First-principles data

r2SCAN predicts that PtSbAs (space group P2₁3, no. 198) (carriers: holes, per-atom: 0.05) has a r2SCAN superconducting transition temperature at a doping of 0.05 holes per atom of 0.0 K, a superconducting critical temperature T_c at a hole doping of 0.05 per atom (anisotropic theory, r2SCAN) of 0.0 K, an e-ph coupling parameter for 0.05 doped holes per atom using the r²SCAN functional of 0.31 and a logarithmic average phonon frequency ω_log at 0.05 holes per atom in r2SCAN of 16.5 meV.
r2SCAN gives NaBi2CuTe4 (space group R3m) (carriers: holes, per-atom: 0.05) a r2SCAN superconducting transition temperature at a doping of 0.05 holes per atom of 0.0 K, a superconducting critical temperature T_c at a hole doping of 0.05 per atom (anisotropic theory, r2SCAN) of 0.0 K, an e-ph coupling parameter for 0.05 doped holes per atom using the r²SCAN functional of 0.31 and a logarithmic average phonon frequency ω_log at 0.05 holes per atom in r2SCAN of 5.6 meV.
r2SCAN predicts that SnBiAgSe₃ (space group P3m1, no. 156) (carriers: holes, per-atom: 0.05) (remark: the doped crystal may be unstable) has a r2SCAN superconducting transition temperature at a doping of 0.05 holes per atom of 4.2 K, a superconducting critical temperature T_c at a hole doping of 0.05 per atom (anisotropic theory, r2SCAN) of 4.6 K, an e-ph coupling parameter for 0.05 doped holes per atom using the r²SCAN functional of 0.76 and a logarithmic average phonon frequency ω_log at 0.05 holes per atom in r2SCAN of 8.8 meV.
r2SCAN gives cadmium diarsenide (space group I4₁22, no. 98) (carriers: holes, per-atom: 0.05) a r2SCAN superconducting transition temperature at a doping of 0.05 holes per atom of 0.0 K, a superconducting critical temperature T_c at a hole doping of 0.05 per atom (anisotropic theory, r2SCAN) of 0.0 K, an e-ph coupling parameter for 0.05 doped holes per atom using the r²SCAN functional of 0.29 and a logarithmic average phonon frequency ω_log at 0.05 holes per atom in r2SCAN of 10.4 meV.
r2SCAN gives SnAgYSe₃ (space group P3m1, no. 156) (carriers: holes, per-atom: 0.05) a r2SCAN superconducting transition temperature at a doping of 0.05 holes per atom of 0.0 K, a superconducting critical temperature T_c at a hole doping of 0.05 per atom (anisotropic theory, r2SCAN) of 0.0 K, an e-ph coupling parameter for 0.05 doped holes per atom using the r²SCAN functional of 0.26 and a logarithmic average phonon frequency ω_log at 0.05 holes per atom in r2SCAN of 9.0 meV.
r2SCAN predicts that MgB₂N₂ (space group R3̄m, no. 166) (carriers: holes, per-atom: 0.05) has a r2SCAN superconducting transition temperature at a doping of 0.05 holes per atom of 3.6 K, a superconducting critical temperature T_c at a hole doping of 0.05 per atom (anisotropic theory, r2SCAN) of 3.8 K, an e-ph coupling parameter for 0.05 doped holes per atom using the r²SCAN functional of 0.41 and a logarithmic average phonon frequency ω_log at 0.05 holes per atom in r2SCAN of 66.4 meV.
r2SCAN predicts that Ca4In2Te5 (space group R-3m) (carriers: holes, per-atom: 0.05) has a r2SCAN superconducting transition temperature at a doping of 0.05 holes per atom of 0.0 K, a superconducting critical temperature T_c at a hole doping of 0.05 per atom (anisotropic theory, r2SCAN) of 0.0 K, an e-ph coupling parameter for 0.05 doped holes per atom using the r²SCAN functional of 0.31 and a logarithmic average phonon frequency ω_log at 0.05 holes per atom in r2SCAN of 7.5 meV.
r2SCAN predicts that SnBi₂AgTlSe₅ (space group R3m, no. 160) (carriers: holes, per-atom: 0.05) has a r2SCAN superconducting transition temperature at a doping of 0.05 holes per atom of 12.8 K, a superconducting critical temperature T_c at a hole doping of 0.05 per atom (anisotropic theory, r2SCAN) of 13.3 K, an e-ph coupling parameter for 0.05 doped holes per atom using the r²SCAN functional of 1.69 and a logarithmic average phonon frequency ω_log at 0.05 holes per atom in r2SCAN of 7.6 meV.